CsAuBr2 in P4/nmm | PBEsol | m$_{h}$* (harmonic average over directions): 1.159 m₀
BaSnScNbO$_{6}$ in #160 | r2SCAN (remark: doubtful) | m$_{h}$* (harmonic average over directions): 1.168 m₀
CsHg$_{2}$AlTe$_{4}$ in #23 | r2SCAN (remark: doubtful) | m$_{h}$* (harmonic average over directions): 1.232 m₀
C$_{6}$H$_{3}$Cl$_{2}$NO$_{2}$ in #11, P = 2 GPa | HSE06+D3(BJ) (remark: doubtful) | m$_{h}$* (harmonic average over directions): 3.178 m₀
LiLaNiSi in #216 | r2SCAN | m$_{h}$* (harmonic average over directions): 0.948 m₀
PbSrBiSbO6 in F-43m | LDA | m$_{h}$* (harmonic average over directions): 0.666 m₀
scandium oxyiodide in #12 | rVV10 | m$_{h}$* (harmonic average over directions): 0.713 m₀ | G$_{H}$: 19.01 GPa | polycrystalline Young's modulus (Hill): 49.04 GPa | ν$_{VRH}$: 0.290
ordered Sn$_{0.5}$Ge$_{0.5}$O$_{2}$ in #65, (100) plane strained biaxially by -1.2% | TPSS | m$_{h}$* (harmonic average over directions): 1.338 m₀ | strain-induced change in total energy: 7.226 meV per atom | direction-averaged in-plane stress σ$_{ip}$ (positive for tension): -6.336 GPa
CaIn$_{2}$SiO$_{6}$ in #9 | EV93 (remark: doubtful) | m$_{h}$* (harmonic average over directions): 2.611 m₀
Rb$_{2}$SeCl$_{6}$ in #225 | r2SCAN | m$_{h}$* (harmonic average over directions): 2.148 m₀ | G$_{H}$: 8.77 GPa | polycrystalline Young's modulus (Hill): 22.11 GPa | stiffness matrix element C11: 24.14 GPa | stiffness matrix element C12: 11.05 GPa
K2NiF4-type Ca2GeO4 in I4/mmm, +1.5% biaxial strain in the (001) plane | revTPSS | m$_{h}$* (harmonic average over directions): 1.249 m₀ | strain-induced change in total energy: 2.777 meV per atom | direction-averaged in-plane stress σ$_{ip}$ (positive for tension): 3.521 GPa
HfSi$_{2}$O$_{6}$ in #21, P = 5 GPa | SCAN (remark: doubtful) | m$_{h}$* (harmonic average over directions): 1.765 m₀
PbCdSnS3 in P3m1 | LDA | m$_{h}$* (harmonic average over directions): 0.430 m₀
C$_{2}$H$_{8}$ClN$_{5}$O in #2, -4.5% [001] uniaxial strain, lateral dimensions fixed | optB86b-vdW (remark: doubtful) | m$_{h}$* (harmonic average over directions): 3.902 m₀
AgCa$_{2}$AlTe$_{4}$ in #121 | r2SCAN | m$_{h}$* (harmonic average over directions): 2.184 m₀ | G$_{H}$: 4.09 GPa | polycrystalline Young's modulus (Hill): 11.79 GPa | stiffness matrix element C11: 36.39 GPa | stiffness matrix element C12: 30.21 GPa
Ba$_{2}$HfSe$_{4}$ in #11, under +1.12% shear between [100] and [010] | HSE06 (remark: doubtful) | m$_{h}$* (harmonic average over directions): 1.368 m₀